Simulation summary

We ran vdW-DF-cx on LuCuGe (P6_3/mmc) and found that its D(E) averaged from about 0.2 eV below to about 0.2 eV above E_F is 0.305 states/eV per atom. When Zr5Ag (P4/mmm) is calculated with MS-PBEl, the D(E) averaged from about 0.2 eV below to about 0.2 eV above E_F is 1.081 states/eV per atom. We ran PBEsol+SOC on WCu5 (R32) (remark: doubtful: the cells may be in different spin or electronic states, so their differences needn't come from the stated change) and found that its D(E) averaged from about 0.2 eV below to about 0.2 eV above E_F is 0.859 states/eV per atom. When Nb5Mo3 (P4/mmm) ((100) in-plane biaxial strain of -2%) is calculated with DFT-LDA, the D(E) averaged from about 0.2 eV below to about 0.2 eV above E_F is 0.739 states/eV per atom.